1. Hf6MoW2Pd3 (Cmmm): GGA-PBEsol (remark: doubtful: it relaxed to a cell whose proportions differ from the given one's by over 8%) incompressibility 173 GPa
2. ScRh2Cu (P4/mmm): HSE incompressibility 168 GPa
3. GaMg3Sr (Cmcm): PET-MAD-S 1.6 (machine-learned potential) incompressibility 32 GPa
4. H4LaY (P4/mmm), 1/1 SL: HISS incompressibility 77 GPa
5. ZnMoPt6 (P4/mmm): PET-OMAD-S (machine-learned potential) incompressibility 252 GPa
6. Au3Br3Cs3KRb2 (Cm): PET-MAD-S 1.6 (machine-learned potential) incompressibility 11 GPa
7. Gd3RhZn2 (P4/mmm): PET-OMat-S (machine-learned potential) incompressibility 61 GPa
8. AlAs2In3Sb2 (Pmm2): PET-OMAD-S (machine-learned potential) incompressibility 49 GPa
9. MgY2Zn (Fm-3m): GGA-PBEsol incompressibility 52 GPa
10. CdMgO2 (R3m): GGA-PBEsol incompressibility 108 GPa
11. V7Pt (Im-3m): GGA-PBEsol incompressibility 221 GPa
12. Bi2Cu2Zr (P-3m1): HSE incompressibility 33 GPa